Computed values

- the gas-phase ion-pair formation e⁻ + TiO(OH)2 → TiO(OH)⁺ + OH⁻ + e⁻: PBE0-D3(BJ)//ωB97X-D3(BJ) (remark: not checked against measurements) thermochemical threshold energy at 0 K 10.71 eV